Simulation summary

- Mg4AuIn in Pmmm, #47: DFT-r2SCAN E_f -0.25 eV atom⁻¹
- Ni7Ir3Si4 in C2/m: DFT-r2SCAN N(EF) including spin-orbit coupling 0.57 per eV per atom, cohesive energy per atom with spin-orbit coupling (SOC) 5.37 eV atom⁻¹
- C12H8CdN8S2 in P-1: r2SCAN+rVV10 elastic modulus c45 9.8 GPa, elastic modulus c46 -11.7 GPa, elastic modulus c56 -10.9 GPa
- MgAu6Sn in P4/mmm, #123: DFT-r2SCAN average Mg Bader charge 1.66 e, average Au Bader charge -0.40 e, average Sn Bader charge 0.76 e
- CrNiPd2 in P4/mmm: DFT-r2SCAN Cr 3d partial density of states at the Fermi level per eV per Cr atom 1.13, Ni 3d partial density of states at the Fermi level per eV per Ni atom 1.28, Pd 4d partial density of states at the Fermi level per eV per Pd atom 0.58
- CaBi2TeO8 in Cmmm: DFT-r2SCAN spectral width of the hyperbolic regime 0.49 eV, mean imaginary dielectric constant ε₂ due to interband transitions at wavelengths of 800 to 2500 nm 4.8
- C18H12Cl2N2O in P-1, #2: r2SCAN+rVV10 valence-band separation Ev1 − Ev2 0.07 eV
- AgNiO(AsO4) in P-1, #2: r2SCAN+U zz component of the As electric-field-gradient tensor in its principal axis system 4.02 ×10²¹ V/m², quadrupole asymmetry parameter for arsenic 0.70, magnitude of the As quadrupole coupling constant 30.3 MHz, highest nuclear quadrupole resonance frequency of arsenic 16.3 MHz